We ran r2SCAN+rVV10 on In2UCl4F2 in No. 12 and found that its magnetic moment at the U site is 1.59 μ_B and its magnetic moment at the F site is -0.03 μ_B.
When chromium aluminum silicide (Cr4AlSi) in No. 123 is calculated with r2SCAN meta-GGA, the magnetic moment at the Al site is -0.07 μ_B and the magnetic moment at the Si site is 0.08 μ_B.